Calculations on the solute In on the (111) surface of Al in Fm-3m (unreconstructed, with the B step (close-packed, with a triangular microfacet), on the vicinal (332) surface with terraces 13.1 Å wide, one In per 8.5 Å of step, relative to In in place of a top-layer Al atom in the terrace's middle) with r²SCAN+rVV10 on rescaled PBEsol geometries (remark: not checked against measurements) yield a relative energy of the solute on a step-edge Al lattice site of -0.33 eV, an E$_{site}$ (solute replacing top-layer Al at the step foot) of 0.39 eV, a site energy E$_{site}$ as an adatom attached to the step edge (bulk reference for the extra host Al atom) of -0.27 eV and an energy of the terrace adatom site, with the extra Al atom at its bulk chemical potential of 0.21 eV.

Calculations on Ru on Sc's site at the coherent twin boundary on (111) in Al3Sc in Pm-3m (a mirror twin, relative to its site in the bulk) with r²SCAN (VASP) (remark: not checked against measurements; the reference site may not be converged; a lower structure may be missing) yield an E$_{site}$ at d = 0.0 Å from the fault center (next to 12 Al) of -0.068 eV, an E$_{site}$ at d = 2.3 Å from the fault center (next to 12 Al) of -0.246 eV and an E$_{site}$ at d = 4.7 Å from the fault center (next to 12 Al) of 0.036 eV.

Calculations on interstitial Cu at the coherent twin boundary on (111) in BAs in F-43m (a rotation twin, charge +1, relative to its lowest site in the bulk on the polar fault's lower-energy side) with PBEsol on rescaled r²SCAN geometries (VASP) (remark: not checked against measurements; uncertain by about 0.005 eV from the potential step across the fault) yield a relative defect energy ΔE at a site neighbouring 4 B, 2.5 Å from the fault mid-plane on the cation-face side of 0.007 eV and a site energy at 3.1 Å from the fault center toward the anion face, next to 4 B of -0.008 eV.

With RPBE on rescaled PBEsol geometries, we obtain for the solute Bi on the (110) surface of Mo in Im-3m (unreconstructed, with the step along [1-11], on the vicinal (5 4 -1) surface with terraces 11.5 Å wide, one Bi per 8.1 Å of step, relative to Bi in place of a top-layer Mo atom in the terrace's middle) (remark: not checked against measurements; the guest largely left this site as it relaxed) an E$_{site}$ (solute replacing top-layer Mo at the step foot) of 1.29 eV.

Calculations on interstitial N at the coherent twin boundary on (111) in Ag in Fm-3m (relative to its lowest site in the bulk) with RPBE on rescaled r²SCAN geometries (VASP) (remark: not checked against measurements) yield an E$_{site}$ at d = 1.1 Å from the fault center (next to 6 Ag) of -0.082 eV.

Calculations on Sn on Au's site at the coherent twin boundary on (111) in cubic Au in Fm-3m (bulk site taken as the zero of energy) with RPBE on rescaled r²SCAN geometries (VASP) (remark: not checked against measurements) yield an E$_{site}$ at d = 0.0 Å from the fault center (hexagonal layer) of -0.039 eV and a site energy ΔE in a cubic (ABC) stacking environment, 2.4 Å from the central plane of the planar defect of -0.026 eV.

Calculations on the solute Zn on the (111) surface of cubic Cu in Fm-3m (close-packed B step (triangular riser) of the non-reconstructed (332) vicinal face, 11.7 Å terrace width, Zn line density 1 per 7.6 Å of step, reference state: Zn dopant in a topmost-layer Cu site midway across the terrace) with r²SCAN+rVV10 on rescaled PBEsol geometries (remark: not checked against measurements; sensitive to the k-mesh) yield a relative energy of the solute on a step-edge Cu lattice site of -0.08 eV, an E$_{site}$ (solute replacing top-layer Cu at the step foot) of 0.18 eV, a site energy E$_{site}$ as an adatom attached to the step edge (bulk reference for the extra host Cu atom) of 0.20 eV and an energy of the terrace adatom site, with the extra Cu atom at its bulk chemical potential of 0.72 eV.

With r²SCAN (VASP), we obtain for interstitial Na at the intrinsic stacking fault on (111) in cubic AlSb in F-43m (q = +1, with respect to the lowest-energy bulk site on the polar fault's low-energy side) (remark: not checked against measurements; uncertain by about 0.005 eV from the potential step across the fault) an E$_{site}$ (1.7 Å from the fault midplane toward the cation face, neighbors: 3 Al + 3 Sb) of -0.306 eV, an E$_{site}$ (4.9 Å from the fault midplane toward the cation face, neighbors: 4 Al + 6 Sb) of -0.013 eV, a site energy at 4.9 Å from the fault center toward the anion face, next to 4 Sb of 0.170 eV, a site energy at 5.8 Å from the fault center toward the anion face, next to 4 Al and 6 Sb of -0.004 eV, an E$_{site}$ (12.1 Å from the fault midplane toward the cation face, neighbors: 4 Al + 6 Sb) of 0.000 eV and a site energy at 12.1 Å from the fault center toward the anion face, next to 4 Sb of 0.181 eV.

Calculations on interstitial Na at the intrinsic stacking fault on (111) in AlN in F-43m (charge +1, relative to its lowest site in the bulk on the polar fault's lower-energy side) with PBEsol on rescaled r²SCAN geometries (VASP) (remark: not checked against measurements; uncertain by about 0.02 eV from the potential step across the fault) yield an E$_{site}$ (1.2 Å from the fault midplane toward the cation face, neighbors: 6 N + 3 Al) of -1.003 eV.

With r²SCAN (VASP), we obtain for interstitial Cr at the coherent twin boundary on (111) in cubic Ge in Fd-3m (charge q = +1, vs. its ground-state bulk site) (remark: not checked against measurements) an E$_{site}$ at d = 0.0 Å from the fault center (next to 6 Ge) of -0.071 eV, an E$_{site}$ at d = 0.0 Å from the fault center (next to 2 Ge) of 0.236 eV, an E$_{site}$ at d = 2.9 Å from the fault center (next to 4 Ge) of -0.033 eV and an E$_{site}$ at d = 3.7 Å from the fault center (next to 4 Ge) of -0.013 eV.